We ran ωB97M-V//r²SCAN+rVV10 on the reaction O-H* + Si2Cl6 → O-Si(SiCl3)Cl2* + HCl (first ligand exchange; SiCl3 = trichlorosilyl) on Ge(100)-(2×1), with one OH and one H on each dimer, and every OH on the same side of the row (1.28 nm² cell) (remark: r2SCAN+rVV10 missed its lab check on barriers; a barrierless path may exist; a lower path may exist) and found that its barrier height referenced to the adsorbed state is 0.34 eV, its transition state energy with respect to the isolated reactants is -0.55 eV, its E_a,rev (from adsorbed products) is 0.52 eV and its overall activation energy, largest rise from any state to a later one, with desorption included is 0.34 eV.